DFT results

Compound  System  Method  Remark  Trap energy ET − Ev in GaAs band-edge reference, vertical transition +1 → 0 [eV]  Franck-Condon relaxation energy in charge state 0 after the vertical transition from +1 [eV]  Trap energy ET − Ev in GaAs band-edge reference, vertical transition 0 → +1 [eV]  Franck-Condon relaxation energy in charge state +1 after the vertical transition from 0 [eV]  ΔQ (+1/0) [amu^½ Å]
V_As near the HfO₂/GaAs(001) interface (Ga-terminated GaAs)  depth 1.8 Å into GaAs from interface 1 (top cation-terminated GaAs(001)/HfO₂ interface), bonded to 4 Ga  hybrid DFT (HSE06)  one site in one model; this method missed its lab check; includes rebonding  1.21  0.33  0.37  0.51  15.1